DFT results

Crystal, Case, Method, Remark, "lg(A/s⁻¹) for the forward reaction of the adsorbed reactant, T = 250 °C", log10(k/s⁻¹) from the adsorbed state at 250 °C
amorphous SiO₂ surface with an OH density of 4.1 nm⁻², "reaction O-[C3H9Si]* + CoCp2 → O-Co(C5H5)* + [C3H9Si]C5H5 (CoCp2 = bis(cyclopentadienyl)cobalt) at a full inhibitor layer of (dimethylamino)trimethylsilane (bound by SiMe3(NMe2) + H* → SiC3H9* + C2H7N; 2.8 per nm²), less one molecule per cell,, lateral cell area 1.45 nm², under 10 Pa of gas", transition-state theory on r2SCAN+rVV10, "not checked against measurements; a structure isn't fully relaxed; from a constrained structure, not a true saddle; one patch of a glass that a learned potential made; the slab has a lower form; with estimated vibrations", 10.8, -19.9
bare (0001) face of ruthenium, "reaction [C4H9S]* + Hf(NEtMe)4 → NEtMe* + [C4H9S]Hf(NEtMe)3 (Hf(NEtMe)4 = tetrakis(ethylmethylamido)hafnium) at a full inhibitor layer of butanethiol (bound by BuSH → C4H9S* + ½ H2; 5.7 per nm²), lateral cell area 1.57 nm², under 10 Pa of gas", transition-state theory on r2SCAN+rVV10, "not checked against measurements; a surface atom is drawn up, over an unknown barrier; an inhibitor lifts off the surface, over an unknown barrier; from a constrained structure, not a true saddle; with estimated vibrations", 9.7, -63.3